First-principles data

Crystal & System & Method & Remark & Result \\
\hline
exchange reaction RhCl(PF3)2(g) + AlH(CH3)2(g) → RhH(PF3)2(g) + Al(CH3)2Cl(g) & - & ωB97X-D3(BJ) & - & Rh-Cl distance (reacting bond in the first reactant) 2.26 Å; Rh-Cl Mayer bond order (reacting bond in the first reactant) 0.86; Hirshfeld charge on the Rh in the first reactant 0.13 e; Al-H distance (reacting bond in the second reactant) 1.59 Å; Al-H Mayer bond order (reacting bond in the second reactant) 0.94; Hirshfeld charge on the Al in the second reactant 0.55 e \\
*(CH3)3CNH → *(CH3)3CN + *H over Mo(321) & - & harmonic transition-state theory on rev-vdW-DF2 & this method missed its lab check on barriers & log10 of the forward rate constant in s⁻¹ (200 °C) 5.6; log10 of the forward rate constant in s⁻¹ (300 °C) 6.9; log10 of the forward rate constant in s⁻¹ (400 °C) 7.9; log10 of the backward rate constant in s⁻¹ (300 °C, per site at unit coverages) 0.7 \\
a-Si3N4 with 4.3 NH2/nm² and 4.3 NH/nm² & reaction N-H* + RuCp2 → N-Ru(C5H5)* + CpH (RuCp2 = bis(cyclopentadienyl)ruthenium) at a full inhibitor layer of acetic acid (bound by AcOH + NH2* → C2H3O2* + NH3; 4.3 per nm²), supercell area of 1.16 nm² & r2SCAN+rVV10 & not checked against measurements; its edge-sharing tetrahedra may be unusually reactive; one patch of a glass that a learned potential made; the slab has a lower form & transition-state energy (relative to the separated reactants) 2.59 eV; activation barrier (from the adsorbed state) 3.35 eV; shift of the transition-state energy by the inhibitor (inhibited less uninhibited surface, each at its best site) 0.83 eV; reaction energy (from the separated reactants to the adsorbed products) 1.53 eV; reaction energy (from the separated reactants to the separated products) 2.89 eV \\
dried a-SiO2 slab with a free OH coverage of 1.4 nm⁻² and strained Si exposed at the surface & C atom (bonded to H and 2 C; one of 5 alike) of intact adsorbed aniline, θ = 0.69 nm⁻² & r2SCAN ΔSCF on r2SCAN+rVV10 geometries & its lab check passed, but had no case like this; one small patch, and a learned potential made the glass; the surface is metastable, as it has a lower form & core-level C 1s binding energy (from the vacuum level of the adsorbate-free surface, calibrated to one measured line) 290.68 eV \\
amorphous InGaZnO4 with 6.9 OH per nm² & MoO2Cl2 adsorbed on a full inhibitor layer of aniline (bound by aniline + OH* → C6H6N* + H2O; 4.3 per nm²), 1.16 nm² cell & rev-vdW-DF2//r2SCAN+rVV10 & not checked against measurements; one patch of a glass that a learned potential made; the slab has a lower form & molecular adsorption energy (negative if bound) -0.50 eV \\
single W adatom atop a coherently strained Mo monolayer on W(110) & - & r2SCAN+rVV10 & not checked against measurements; the added element's arrangement is assumed & hopping diffusion barrier in the easiest direction 0.750 eV \\
a-In–Ga–Zn–O with cation ratio In:Ga:Zn = 3:1:1 & In atom (bonded to 5 O; 2.97 Å from the defect) at interstitial H (charge +1; as a hydroxyl; nearest metals Zn at 2.5 Å, In at 2.7 Å, Zn at 2.7 Å, In at 2.8 Å and Zn at 2.8 Å) & HSE06 on r2SCAN geometries & such values missed their lab check, which had only other elements; a learned potential made the glass & quadrupole coupling C_Q of ¹¹⁵In 263 MHz \\
H-covered AlN(0001)-2×2 with N adatoms & neutral Ga atom on Al's site, 1.00 nm² cell & r2SCAN+rVV10 & charges from the smooth valence density & Bader charge of the Ga atom (in the top atomic layer (a covered site)) 1.44 e; Bader charge of the Ga atom (in the top atomic layer (a site that bears an adatom)) 1.56 e; Bader charge of the Ga atom (in the third atomic layer) 1.55 e; Bader charge of the Ga atom (in the fifth atomic layer) 1.60 e \\